{"compound": "α-copper(II) orthoarsenate", "space_group": "P21/c", "method": "the RPA on the spins' coupling (on r2SCAN+U's orbitals)", "FM stabilisation energy in the random-phase approximation (RPA) [meV per magnetic atom]": -7}